First-principles data

Task: estimate the PBEsol on HSE06 geometries result for a substitutional cadmium impurity at the silicon site in alpha-quartz silicon dioxide (+1 charge state, S = 3/2, symmetry close to C1) (remark: a lower, rearranged state exists).
Answer: total spin-up minus spin-down population of the Cd atoms 0.01 electrons, total spin-up minus spin-down population of the O atoms 2.99 electrons and total spin-up minus spin-down population of the Si atoms 0.00 electrons

Q: What does r²SCAN on HSE06 geometries give for a substitutional cadmium impurity at the gallium site paired with a substitutional germanium impurity at the gallium site in wurtzite gallium(III) nitride (+1 charge state, S = 1/2, symmetry close to C1)?
A: The total spin-up minus spin-down population of the Cd atoms is 0.04 electrons, the total spin-up minus spin-down population of the Ga atoms is -0.03 electrons, the total spin-up minus spin-down population of the Ge atoms is 0.00 electrons and the total spin-up minus spin-down population of the N atoms is 1.00 electrons.